Relaxed structures from a DFT study of COOH adsorbed on Ru(0001) precovered with 2.9 PF3 per nm²

They can include metastable forms and reference structures, such as a clean host or a free molecule. Learned potentials proposed many of the starting structures, and made any amorphous part.

A slab (CF9HO2P3Ru64), relaxed in rev-vdW-DF2 with the first 32 atoms held:
80
Lattice="10.8425 0 0 -5.4212 9.3898 0 0 0 22.5" pbc="T T F"
Ru 0 1.565 6
Ru 2.711 1.565 6
Ru 5.421 1.565 6
Ru 8.132 1.565 6
Ru -1.355 3.912 6
Ru 1.355 3.912 6
Ru 4.066 3.912 6
Ru 6.777 3.912 6
Ru -2.711 6.26 6
Ru 0 6.26 6
Ru 2.711 6.26 6
Ru 5.421 6.26 6
Ru -4.066 8.607 6
Ru -1.355 8.607 6
Ru 1.355 8.607 6
Ru 4.066 8.607 6
Ru 1.355 0.783 8.138
Ru 4.066 0.783 8.138
Ru 6.777 0.783 8.138
Ru 9.487 0.783 8.138
Ru 0 3.13 8.138
Ru 2.711 3.13 8.138
Ru 5.421 3.13 8.138
Ru 8.132 3.13 8.138
Ru -1.355 5.477 8.138
Ru 1.355 5.477 8.138
Ru 4.066 5.477 8.138
Ru 6.777 5.477 8.138
Ru -2.711 7.825 8.138
Ru 0 7.825 8.138
Ru 2.711 7.825 8.138
Ru 5.421 7.825 8.138
Ru 2.702 6.265 10.248
Ru -0.008 1.572 10.251
Ru 2.721 1.567 10.268
Ru 5.432 1.556 10.28
Ru 8.14 1.552 10.255
Ru -1.349 3.905 10.268
Ru 1.368 3.909 10.267
Ru 4.073 3.906 10.268
Ru 6.781 3.911 10.263
Ru -2.705 6.269 10.272
Ru 0.013 6.255 10.272
Ru 5.429 6.266 10.277
Ru -4.062 8.598 10.269
Ru -1.368 8.612 10.254
Ru 1.368 8.605 10.264
Ru 4.079 8.598 10.273
Ru 4.073 0.802 12.326
Ru 6.787 0.795 12.323
Ru 9.47 0.778 12.32
Ru 2.706 3.132 12.325
Ru 5.402 3.089 12.324
Ru 0.009 3.153 12.324
Ru -1.325 5.482 12.309
Ru 1.352 5.458 12.324
Ru -2.713 7.834 12.324
Ru 2.726 7.849 12.324
Ru 5.412 7.847 12.33
Ru 1.347 0.791 12.446
Ru 8.119 3.146 12.395
Ru 4.048 5.486 12.427
Ru 6.808 5.487 12.355
Ru -0.002 7.837 12.438
C 7.847 3.903 14.272
O 7.235 5.009 14.4
P 1.246 0.826 14.642
P 3.979 5.407 14.636
P 0 7.88 14.639
H 8.747 2.531 15.207
F -0.1 1.278 15.379
O 8.259 3.356 15.415
F 4.588 4.162 15.396
F 2.58 5.416 15.379
F 1.349 8.147 15.427
F -0.882 8.941 15.419
F 2.222 1.753 15.473
F 4.67 6.541 15.488
F -0.462 6.603 15.45
F -3.958 8.89 15.472

A slab (CF9HO2P3Ru64), relaxed in rev-vdW-DF2 with the first 32 atoms held:
80
Lattice="10.8425 0 0 -5.4212 9.3898 0 0 0 22.5" pbc="T T F"
Ru 0 1.565 6
Ru 2.711 1.565 6
Ru 5.421 1.565 6
Ru 8.132 1.565 6
Ru -1.355 3.912 6
Ru 1.355 3.912 6
Ru 4.066 3.912 6
Ru 6.777 3.912 6
Ru -2.711 6.26 6
Ru 0 6.26 6
Ru 2.711 6.26 6
Ru 5.421 6.26 6
Ru -4.066 8.607 6
Ru -1.355 8.607 6
Ru 1.355 8.607 6
Ru 4.066 8.607 6
Ru 1.355 0.783 8.138
Ru 4.066 0.783 8.138
Ru 6.777 0.783 8.138
Ru 9.487 0.783 8.138
Ru 0 3.13 8.138
Ru 2.711 3.13 8.138
Ru 5.421 3.13 8.138
Ru 8.132 3.13 8.138
Ru -1.355 5.477 8.138
Ru 1.355 5.477 8.138
Ru 4.066 5.477 8.138
Ru 6.777 5.477 8.138
Ru -2.711 7.825 8.138
Ru 0 7.825 8.138
Ru 2.711 7.825 8.138
Ru 5.421 7.825 8.138
Ru 0.014 1.553 10.261
Ru 2.714 1.553 10.269
Ru 5.426 1.559 10.266
Ru 8.138 1.569 10.276
Ru -1.351 3.911 10.269
Ru 1.358 3.914 10.268
Ru 4.077 3.909 10.261
Ru 6.774 3.918 10.254
Ru 0.006 6.247 10.263
Ru 5.423 6.246 10.263
Ru -2.704 6.256 10.259
Ru 2.714 6.26 10.259
Ru -4.052 8.603 10.268
Ru -1.355 8.606 10.265
Ru 1.374 8.603 10.265
Ru 4.069 8.602 10.275
Ru 1.382 0.767 12.324
Ru 4.058 0.775 12.326
Ru 6.756 0.786 12.317
Ru 0.013 3.149 12.313
Ru 5.433 3.124 12.323
Ru -1.363 5.466 12.33
Ru 1.364 5.481 12.323
Ru 4.067 5.471 12.322
Ru 6.796 5.459 12.324
Ru -2.708 7.82 12.327
Ru 2.708 7.792 12.323
Ru 9.482 0.801 12.351
Ru 2.717 3.127 12.434
Ru 8.134 3.118 12.4
Ru 0.002 7.817 12.435
Ru 5.434 7.802 12.427
C 8.519 2.402 14.274
O 9.142 1.305 14.405
P 2.681 3.122 14.639
P 0.027 7.837 14.639
P 5.435 7.772 14.637
H 7.695 3.821 15.195
F 3.392 1.957 15.442
O 8.164 2.99 15.419
F 1.295 3.073 15.402
F 3.312 4.33 15.448
F 0.665 6.625 15.436
F 6.125 6.566 15.408
F 4.069 7.753 15.429
F -1.332 7.908 15.45
F -4.711 8.94 15.439
F 0.779 9 15.407

A slab (CF9HO2P3Ru64), relaxed in rev-vdW-DF2 with the first 32 atoms held:
80
Lattice="10.8425 0 0 -5.4212 9.3898 0 0 0 22.5" pbc="T T F"
Ru 0 1.565 6
Ru 2.711 1.565 6
Ru 5.421 1.565 6
Ru 8.132 1.565 6
Ru -1.355 3.912 6
Ru 1.355 3.912 6
Ru 4.066 3.912 6
Ru 6.777 3.912 6
Ru -2.711 6.26 6
Ru 0 6.26 6
Ru 2.711 6.26 6
Ru 5.421 6.26 6
Ru -4.066 8.607 6
Ru -1.355 8.607 6
Ru 1.355 8.607 6
Ru 4.066 8.607 6
Ru 1.355 0.783 8.138
Ru 4.066 0.783 8.138
Ru 6.777 0.783 8.138
Ru 9.487 0.783 8.138
Ru 0 3.13 8.138
Ru 2.711 3.13 8.138
Ru 5.421 3.13 8.138
Ru 8.132 3.13 8.138
Ru -1.355 5.477 8.138
Ru 1.355 5.477 8.138
Ru 4.066 5.477 8.138
Ru 6.777 5.477 8.138
Ru -2.711 7.825 8.138
Ru 0 7.825 8.138
Ru 2.711 7.825 8.138
Ru 5.421 7.825 8.138
Ru -1.349 8.588 10.249
Ru 4.076 8.584 10.241
Ru 0.009 1.558 10.27
Ru 2.709 1.564 10.265
Ru 5.434 1.568 10.262
Ru 8.147 1.554 10.276
Ru -1.354 3.902 10.263
Ru 1.366 3.919 10.276
Ru 4.077 3.889 10.252
Ru 6.782 3.925 10.275
Ru -2.712 6.26 10.273
Ru 0.012 6.256 10.269
Ru 2.71 6.257 10.261
Ru 5.434 6.255 10.264
Ru -4.057 8.61 10.28
Ru 1.361 8.608 10.285
Ru 1.346 0.779 12.327
Ru 6.768 0.759 12.312
Ru 0.048 3.13 12.315
Ru 2.694 3.124 12.324
Ru 5.428 3.134 12.317
Ru 1.364 5.484 12.321
Ru 6.773 5.501 12.324
Ru -2.727 7.819 12.329
Ru 0.022 7.819 12.324
Ru 2.697 7.825 12.319
Ru 5.447 7.84 12.324
Ru 4.063 0.779 12.447
Ru 9.478 0.779 12.402
Ru 8.118 3.104 12.352
Ru -1.344 5.485 12.441
Ru 4.068 5.467 12.438
C 8.987 1.424 14.269
O 8.301 2.492 14.402
P 4.006 0.815 14.642
P -1.222 5.5 14.641
P 4.098 5.528 14.638
O 9.341 0.784 15.382
F 3.381 2.059 15.403
F -0.483 4.324 15.409
F 5.076 4.577 15.444
F -0.483 6.691 15.383
F 4.476 6.871 15.387
F -2.201 9.087 15.445
F 5.355 0.742 15.475
F 2.785 5.208 15.463
F -2.541 5.51 15.512
H 8.989 1.285 16.155

A slab (CF9HO2P3Ru64), relaxed in rev-vdW-DF2 with the first 32 atoms held:
80
Lattice="10.8425 0 0 -5.4212 9.3898 0 0 0 22.5" pbc="T T F"
Ru 0 1.565 6
Ru 2.711 1.565 6
Ru 5.421 1.565 6
Ru 8.132 1.565 6
Ru -1.355 3.912 6
Ru 1.355 3.912 6
Ru 4.066 3.912 6
Ru 6.777 3.912 6
Ru -2.711 6.26 6
Ru 0 6.26 6
Ru 2.711 6.26 6
Ru 5.421 6.26 6
Ru -4.066 8.607 6
Ru -1.355 8.607 6
Ru 1.355 8.607 6
Ru 4.066 8.607 6
Ru 1.355 0.783 8.138
Ru 4.066 0.783 8.138
Ru 6.777 0.783 8.138
Ru 9.487 0.783 8.138
Ru 0 3.13 8.138
Ru 2.711 3.13 8.138
Ru 5.421 3.13 8.138
Ru 8.132 3.13 8.138
Ru -1.355 5.477 8.138
Ru 1.355 5.477 8.138
Ru 4.066 5.477 8.138
Ru 6.777 5.477 8.138
Ru -2.711 7.825 8.138
Ru 0 7.825 8.138
Ru 2.711 7.825 8.138
Ru 5.421 7.825 8.138
Ru 1.373 3.902 10.248
Ru 0.008 1.552 10.26
Ru 2.723 1.559 10.26
Ru 5.424 1.555 10.261
Ru 8.136 1.569 10.265
Ru -1.352 3.915 10.268
Ru 4.059 3.914 10.257
Ru 6.79 3.911 10.265
Ru 0.008 6.246 10.263
Ru -2.702 6.253 10.271
Ru 2.716 6.252 10.27
Ru 5.436 6.254 10.263
Ru -4.067 8.611 10.258
Ru -1.344 8.615 10.275
Ru 1.357 8.609 10.273
Ru 4.077 8.605 10.289
Ru 1.367 0.785 12.319
Ru 4.051 0.811 12.327
Ru 6.803 0.796 12.322
Ru 9.474 0.768 12.324
Ru 2.719 3.122 12.322
Ru 8.134 3.131 12.327
Ru -1.381 5.452 12.324
Ru 4.079 5.495 12.322
Ru 6.781 5.478 12.325
Ru 0.026 7.825 12.348
Ru 2.745 7.848 12.314
Ru 5.417 7.818 12.327
Ru 0 3.11 12.424
Ru 5.418 3.135 12.441
Ru 1.37 5.508 12.408
Ru -2.721 7.833 12.422
C 1.195 6.358 14.264
O 0.496 7.413 14.388
P -0.068 2.93 14.618
P 5.423 3.203 14.639
P -2.799 7.878 14.633
H 2.279 5.124 15.22
F -0.685 1.642 15.305
F 4.211 3.89 15.423
F 6.58 3.956 15.416
O 1.745 5.927 15.399
F -4.198 8.016 15.365
F -2.046 9.02 15.422
F 5.453 1.868 15.483
F 1.285 2.953 15.457
F -0.845 4.002 15.481
F -2.26 6.651 15.464
